{"compound": "As", "space_group": "Cmce", "system": "+3% uniaxial strain along [001]", "method": "r²SCAN", "near-Fermi-level density of states (DOS, window half-width ≈ 0.2 eV) [states/eV per atom]": 0.036}
{"compound": "ordered Mg0.25Zn0.75Se0.5Te0.5", "space_group": "#156", "system": "at the lattice parameters of MgCd3Se2Te2", "method": "GGA-PBEsol", "calculated minimum direct energy gap [eV]": 0.220}
{"compound": "Cd2Ba3Sb4", "space_group": "#12", "method": "PBE+D3", "calculated band gap E_g [eV]": 0.00}
{"compound": "ReWCo2O8", "space_group": "#3", "method": "GGA-PBEsol", "net spin moment [μB/atom]": 0.42}